[r2SCAN meta-GGA] Y6Mn3Ni7Ga2(001) surface (C2/m): surface energy = 1.49 J/m2
[r2SCAN meta-GGA] CsRbAg2(NO3)2F2(0001) surface (P-6m2): surface energy = 0.20 J/m2
[r2SCAN meta-GGA] Fe2TaAl(20-1) surface (Cm): surface energy = 2.53 J/m2
[r2SCAN meta-GGA] CrPt(11-1) surface (C2/m): surface energy = 1.56 J/m2
[GGA-PBEsol] Co3MoN4(111) surface (P-43m), spin-paired calculation: surface energy = 1.13 J/m2
[r2SCAN meta-GGA] HfFe4P2(211) surface (P42/mnm): surface energy = 1.72 J/m2
[r2SCAN meta-GGA] ScPdAs(331) surface (F-43m) (remark: may be polar): surface energy = 1.52 J/m2
[r2SCAN meta-GGA] LaNi6Cr7O18(3-1-21) surface (R-3): surface energy = 1.50 J/m2
[r2SCAN meta-GGA] CaF2-type iron disilicide(311) surface (remark: perhaps lowered by a distortion): surface energy = 1.60 J/m2
[r2SCAN meta-GGA] Mo5O14Cl2(010) surface (Cm): surface energy = 0.02 J/m2
[r²SCAN+U] Ni2FeOsO6(01-15) surface (R3) (remark: may be polar): surface energy = 1.55 J/m2
[r2SCAN meta-GGA] BiO2 (C2/c), (111) surface: surface energy = 0.90 J/m2
[GGA-PBEsol] FeNi6B3(10-10) surface (P63mc): surface energy = 2.50 J/m2
[r2SCAN meta-GGA] Ti4ON4(110) surface (I4/m): surface energy = 1.64 J/m2
[r2SCAN meta-GGA] Nb3Al (triniobium aluminide) (P42/n), (110) surface plane: surface energy = 1.90 J/m2
[r²SCAN+rVV10] Na6Cd2O2(O2)3(10-11) surface (P3m1) (remark: may be polar): surface energy = 0.79 J/m2